{"compound": "antipolar orthorhombic (Pbca) Hf0.75Zr0.25O2 doped with 3.12 cat.% Ca, charge-compensated by oxygen vacancies on 1.56% of the O sites", "system": "stress-free, one quasi-random Hf23Zr8CaO63 cell", "method": "LDA", "remark": "not checked against measurements", "energy relative to the polar orthorhombic Pca2_1 phase [meV per formula unit]": -16.9}
{"compound": "the aqueous cleavage of the Si-N bond of Si(NH2)3-NHBH2 (a cluster model of SiBN) by water (helped by H3PO4)", "system": "3 further explicit waters, etchant at 1 mol/L, associative path", "method": "ωB97M-V/C-PCM//B3LYP-D4", "remark": "this method missed its lab check", "Gibbs energy of the fourth transition state relative to the separated reactants, Si-O forms and H transfer, 25 °C [kJ/mol]": 6.0, "ΔG(INT4) vs. separated reactants (adduct, 25 °C) [kJ/mol]": -76.7, "ΔG(TS5) vs. separated reactants (H transfer, 25 °C) [kJ/mol]": 18.7, "Gibbs free energy of the fifth intermediate (adduct) relative to the separated reactants at 25 °C [kJ/mol]": 14.8, "ΔG(TS6, Si–N cleavage) vs. separated reactants at 25 °C [kJ/mol]": 26.4, "relative free energy of the product complex (PC) at 25 °C, with the sum of the isolated reactants set to zero [kJ/mol]": -107.3}
{"compound": "β-Si3N4(0001) with surface densities of 6.0 nm⁻² for NH2 and 6.0 nm⁻² for NH", "system": "band of the twist of NH2 bonded to Hf and Si (mixed with the rock of NH2 bonded to Hf and Si; the lower in wavenumber of 2 such; one mode per cell) at the reacting site after the step N-HfCl3* + NH3 → N-HfCl2(NH2)* + HCl (earlier: HfCl4 binds at N-H and loses Cl as HCl), 1.5 nm² cell", "method": "PBEsol", "remark": "not checked against measurements; the product may have lower forms", "infrared intensity I⊥ (per cell, field perpendicular to the surface plane) [km/mol]": 0.7}
{"compound": "amorphous SiO2 with 1.4 free OH per nm²", "system": "one impact of a neutral 25 eV Xe atom, incident along the normal, on a line that passes 0.34 Å from O 0.6 Å below the top and 1.46 Å from Si 1.2 Å below the top, slab at 0 K, depths below the host's highest atom, negative above it", "method": "r2SCAN molecular dynamics", "remark": "the total energy wasn't well conserved; one trajectory, not a mean; a learned potential made the glass", "potential energy gained by the system at time 64.3 fs [eV]": 11.00, "potential energy gained by the system at time 85.3 fs [eV]": 14.58, "potential energy gained by the system at time 176.8 fs [eV]": 11.45, "potential energy gained by the system at time 295.3 fs [eV]": 9.94, "potential energy gained by the system at time 416.8 fs [eV]": 6.56, "potential energy gained by the system at time 578.8 fs [eV]": 4.57}
{"compound": "monoclinic HfO2", "space_group": "P21/c", "system": "Ba on Hf's site next to W on Hf's site, charge -1, spin 1/2, about C1 symmetry, nucleus: W with 6 O at 1.76 to 2.11 Å, part of the defect and with the most spin", "method": "PBEsol on HSE06 geometries", "remark": "transition-metal guests' couplings missed their lab check; much of the isotropic part may be the PAW potential's error; the PAW potential made test molecules' isotropic parts too large; the orbital term is left out, and may be large; the isotropic part lacks core polarization", "¹⁸³W Fermi contact coupling a_iso [MHz]": -116}
{"compound": "zinc-blende InP", "space_group": "F-43m", "system": "Cu on In's site", "method": "r2SCAN+rVV10", "remark": "the spin is unsure", "unpaired electron number in the q = -1 state": 1, "unpaired electron number in the q = -2 state": 0.0, "μ_Cu in the PAW sphere at defect charge state q = -1 [μ_B]": 0.19}
{"compound": "pristine NiAl(110)", "system": "N atom (in a molecule with no bond to the surface; bonded to 2 C and Ta; N-C 1.45 Å, N-Ta 1.97 Å) of intact adsorbed Ta(NMe2)5, coverage 1.08 per nm²", "method": "r2SCAN ΔSCF on r2SCAN+rVV10 geometries", "remark": "not checked against measurements; the hole is probably overscreened in this small cell; a charge-transfer final state, so the main line may lie higher", "core-level N 1s binding-energy shift (relative to N bonded to 2 C and Ta in gaseous Ta(NMe2)5, 1.45, 1.45 and 1.98 Å from its heavy neighbours, after adding the adsorbate-free surface's work function) [eV]": 0.27, "final-state (screening) part of the N 1s shift (relative to N bonded to 2 C and Ta in gaseous Ta(NMe2)5, 1.45, 1.45 and 1.98 Å from its heavy neighbours, after adding the adsorbate-free surface's work function) [eV]": -0.53}
{"compound": "ZrC", "space_group": "#225", "system": "Sb diffusing by the vacancy mechanism, on C's site, paired with a vacancy of C", "method": "r²SCAN", "remark": "not checked against measurements", "impurity–vacancy binding energy (positive if attractive) [eV]": 0.22}
{"compound": "hydroxylated monoclinic ZrO2(-111), with 4.5 bridging OH per nm²", "system": "band of the Hf-O stretch of O bonded to Hf and two Zr (one mode per cell) at the reacting site after the step O-H* + HfCl4 → O-HfCl3* + HCl, 1.3 nm² cell", "method": "PBEsol", "remark": "the product may have lower forms", "mean bond distance of the stretching bonds [Å]": 2.010}
{"compound": "zinc-blende BN", "system": "S_{N}–H_{i}, charge +1, spin 1/2, about Cs symmetry, nucleus: S with 4 B at 1.72 to 1.80 Å, part of the defect, 1.72 Å from the atom with the most spin", "method": "r2SCAN on HSE06 geometries", "remark": "this charge is never the stable one", "e²Qq/h of ³³S [MHz]": -3.49, "net spin within the atom's Voronoi cell [electrons]": 0.031}
{"compound": "loss of one H atom from adsorbed HCHO to the Mo(110) surface, leaving HCO* and H*, at a PF3 precoverage of 3.6 per nm²", "system": "1.12 nm² cell", "method": "rev-vdW-DF2", "remark": "this method missed its lab check on clean surfaces' barriers; any barrier to entering the layer is left out", "transition-state energy referenced to the vapor-phase reactant [eV]": -2.05}
{"compound": "Hf at the Si site near the interface of orthorhombic Hf0.5Zr0.5O2(100) on a-SiO2", "system": "1.0 Å into the amorphous SiO2 from interface 2, at a site bonded to 5 O", "method": "TASK", "remark": "one site in one model; a metastable level in HSE06; the same calculation in HSE06 missed its lab check", "defect charge transition energy (+1/0) above the valence band edge of orthorhombic Hf0.5Zr0.5O2 [eV]": 0.59}
{"compound": "Ge", "system": "Sb_{Ge}–V_{Ge}, at the measured lattice, charge -1, spin 1, about C3v symmetry, nucleus: Ge with 4 Ge at 2.45 to 2.46 Å, 4.24 Å from the atom with the most spin, mean of 3 alike", "method": "HSE06", "remark": "the ground state is unsure; probably depends on the cell's size; the isotropic part lacks core polarization", "isotropic component of the germanium-73 hyperfine tensor [MHz]": -2.27, "⁷³Ge axial hyperfine parameter b (defined by A∥ = a + 2b) [MHz]": -0.71}
{"compound": "clean Al(111) surface", "system": "band of the C-C stretch of CH2 bonded to C and Ru (mixed with the C-C stretch of CH3 bonded to C; one mode per cell) at the reacting site after the step Ru(dmbd)(CO)3 → Ru(dmbd)(CO)2* + CO* (dmbd = 2,3-dimethylbutadiene), 1.1 nm² cell", "method": "rev-vdW-DF2", "remark": "the product may have lower forms", "mean bond distance of the stretching bonds [Å]": 1.436}
{"compound": "AlN(10-10), with one NH2 on each top Al and one H on each top N", "system": "band of the antisymmetric N-C stretch of CH3 bonded to N (the higher in wavenumber of 2 such; 2 modes per cell) at the reacting site after the step N-H* + Hf(NMe2)4 → N-Hf(NMe2)3* + HNMe2, 0.9 nm² cell", "method": "r2SCAN+rVV10", "remark": "noisy force constants; the product may have lower forms", "harmonic wavenumber of the lowest mode in the band [cm⁻¹]": 1164, "highest harmonic frequency in the band [cm⁻¹]": 1179, "band position in the harmonic approximation with the electric vector perpendicular to the surface [cm⁻¹]": 1164, "harmonic vibrational frequency (E ∥ surface) [cm⁻¹]": 1172}
{"compound": "indium zinc oxide (amorphous, 1 In per 2 Zn)", "system": "48 Zn atoms, defect-free, quenched sample 3", "method": "r²SCAN", "remark": "not checked against measurements; a learned potential made the glass", "initial-state σ(ΔEB) of Zn 1s across atoms [eV]": 0.23, "initial-state min(EB) − ⟨EB⟩ for Zn 1s [eV]": -0.53, "maximum ΔEB(Zn 1s) (initial-state, relative to the atoms' mean) [eV]": 0.46}
{"compound": "amorphous Al2O3 with 7.2 OH groups/nm²", "system": "Si atom (bonded to 3 O and C) of intact adsorbed (3-aminopropyl)triethoxysilane, coverage 0.45 per nm²", "method": "HSE06 ΔSCF on r2SCAN+rVV10 geometries", "remark": "not checked against measurements; one small patch, and a learned potential made the glass; the surface is metastable, as it has a lower form", "core-level Si 2p3/2 binding-energy shift (relative to Si bonded to 3 O and C in gaseous APTES) [eV]": 0.32}
{"compound": "C54-TiSi2(001), restructured from the clean surface, after adsorbing 15.3 F per nm²", "system": "reaction HF(g) → F(surface) + 1/2 H2(g), 1.57 nm² cell", "method": "RPBE//r2SCAN+rVV10", "remark": "not checked against measurements; a rebuilt layer, which a real surface needn't reach", "mean reaction energy between zero coverage and this coverage [eV]": -1.08}
{"compound": "otherwise bare GaAs(001)-c(4×4)α surface", "system": "reaction H2(g) + CH3* → H* + CH4(g) (exchange with a surface group; the molecule's H atom bonds to the surface group's C atom, and the rest of the molecule stays on the surface) at a surface Ga atom, a neighbouring As bears H, the dimer is the middle one of its block, 1.28 nm² cell", "method": "transition-state theory on HSE06-D3(BJ)//r2SCAN+rVV10", "remark": "not checked against measurements", "log₁₀ of the rate of crossing the barrier from the gas, per free site, in s⁻¹, at p = 1 Torr and T = 400 °C": -8.9}
{"compound": "individual titanium atom adsorbed on the (110) surface of copper under an equibiaxial compressive strain of 3%", "method": "transition-state theory on RPBE with r2SCAN+rVV10's prefactor", "remark": "not checked against measurements; the adatom is metastable, as it's lower once it enters or rearranges the surface; the prefactor is assumed, and may be tenfold off; only a scale, as the barrier is under 3 kT", "per-path rate constant for adatom exchange with a surface atom at 100 °C [s⁻¹]": 1.9e+11, "per-path rate constant for adatom exchange with a surface atom at 250 °C [s⁻¹]": 4e+11, "per-path rate constant for adatom exchange with a surface atom at 400 °C [s⁻¹]": 6.1e+11}
{"compound": "amorphous indium gallium zinc oxide with an atomic ratio of In:Ga:Zn = 2:1:2", "system": "O atom (of a hydroxyl; neighbours In at 2.10 Å (which has 5 O), In at 2.20 Å (6 O); H at 1.008 Å; 1.01 Å from the defect) at interstitial H (charge +1; as a hydroxyl; nearest metals Zn at 2.5 Å, In at 2.6 Å, In at 2.7 Å, Zn at 2.9 Å and In at 3.1 Å)", "method": "r²SCAN", "remark": "such values missed their lab check; a learned potential made the glass", "¹⁷O NMR quadrupolar coupling parameter C_Q [MHz]": 6.54, "quadrupolar asymmetry": 0.36}
{"compound": "the reaction Ru(CO)4* → Ru(CO)3* + CO* on Ru(0001)", "method": "harmonic transition-state theory on r2SCAN+rVV10//rev-vdW-DF2", "remark": "the same calculation in rev-vdW-DF2 missed its lab check on barriers; a ligand is bound by another atom than usual; it probably has a faster way to split; an earlier saddle may be higher", "base-10 logarithm of the forward reaction rate constant in s⁻¹ at 200 °C": 9.8, "base-10 logarithm of the forward reaction rate constant in s⁻¹ at 300 °C": 10.5, "base-10 logarithm of the forward reaction rate constant in s⁻¹ at 400 °C": 11.0, "base-10 logarithm of the per-site reverse rate constant in s⁻¹ at 300 °C and unit coverages": 5.8}
{"compound": "cubic Y2O3", "system": "Sc_{Y} center, charge +1, spin 1/2, on the Y site with 6 O at a mean 2.28 Å, about C1 symmetry, nucleus: Sc with 6 O at 2.07 to 2.29 Å, part of the defect, 2.29 Å from the atom with the most spin", "method": "DD-PBE0 on HSE06 geometries", "remark": "transition-metal guests' couplings missed their lab check", "a_iso(⁴⁵Sc) [MHz]": -11.3, "axial ⁴⁵Sc HFC parameter b (A∥ = A_iso + 2b) [MHz]": -0.28}
{"compound": "vitreous Ga2O3", "system": "reaction Ga-O + NH3 → Ga-NH2 + H-O of one molecule with one Ga-O bond, at one 1.88 Å bond picked as typical, with the attacked Ga bonded to 4 O, and the leaving O to 3 Ga at angles of 123° and 136° to the bond, at the transition state", "method": "r2SCAN+rVV10", "remark": "a learned potential made the glass; other bonds change too; the attacked bond doesn't fully break", "imag. freq. (rest of host fixed) [cm⁻¹]": 945, "distance between the attacked Ga and the leaving O [Å]": 2.32, "distance of the molecule's nitrogen atom from the attacked gallium atom [Å]": 2.28, "N(molecule)–H(transferred) distance [Å]": 1.33, "distance between the leaving O and the transferred H [Å]": 1.21}